Simulation summary

Compound	Case	Method	Remark	Result
N–Rh pair (neutral atoms, isolated)	lowest-energy state found, classical scattering from the repulsive branch, Rh incident on N at rest, as a function of laboratory energy	scalar-relativistic r2SCAN	not checked against measurements	S_n at 835 eV 416 eV Å²; S_n at 2504 eV 786 eV Å²; S_n at 8347 eV 1340 eV Å²; S_n at 25040 eV 1800 eV Å²
Ca–Rb pair (neutral atoms, isolated)	lowest-energy state found, classical scattering from the repulsive branch, Ca incident on Rb at rest, as a function of laboratory energy	scalar-relativistic r2SCAN	not checked against measurements	S_n at 147 eV 287 eV Å²; S_n at 441 eV 492 eV Å²; S_n at 1469 eV 791 eV Å²; S_n at 4407 eV 1140 eV Å²